Computed values

According to MACE-MPA-0+D3(BJ) (machine-learned potential), a sheet of SnSe2 (two layers, parallel, Se over Se) has a binding energy of the two layers of 0.233 J/m².
According to PBEsol+D3, a sheet of InGaSSe (two layers, turned 180°, Se over Ga) has an ionization energy of 5.77 eV.
According to PBE+D3, a sheet of Sb2SeTe2 has a calculated band gap of 0.92 eV.
At the DFT (LDA) level, a sheet of ScSbSeTe2 (bilayer, parallel stacking, Te over Te) (remark: doubtful) shows a work function of 5.86 eV.
At the DFT (LDA) level, BaSrZr2O6 [P4/mmm, no. 123] ((1+1) SL) (remark: doubtful: it includes the strain energy of another functional's geometry) shows an energy of formation of -3.66 eV/atom.
At the PET-OMAD-S (machine-learned potential) level, h-ScN shows an energy of formation of -1.97 eV/atom. Experimentally, ScN (Fm-3m) has a formation enthalpy of -75 kcal/mol (298 K).
According to PBE+D3(BJ), W2ReMoSe8 [P-6m2, no. 187] ((2+2) SL) has a net moment of 0.03 μB/atom.
At the PBE0@PBE level, a sheet of InS (two monolayers in the same orientation, sulfur above indium) shows a calculated smallest direct gap of 2.779 eV.
At the WC level, WVO4 [Pnc2, no. 30] shows a net moment of 0.42 μB/atom.
At the DFT-PBEsol level, SnGeO4 [P-421m] (2 + 2 superlattice) shows a density of 6.568 g/cm³, a mean distance to the nearest neighbour of 1.930 Å, a lattice constant a of 4.597 Å, a lattice constant c of 6.110 Å, a mean distance from Sn to its 6 nearest neighbours of 2.048 Å and a mean distance from Ge to its 6 nearest neighbours of 1.922 Å.
According to DFT-HSE06, HfZrO4 [Pc, no. 7] has a calculated band gap of 5.37 eV.
According to DFT (LDA), Ag2AlInTe4 [P2221, no. 17] ((2+2) SL) has an energy of formation of -0.25 eV/atom.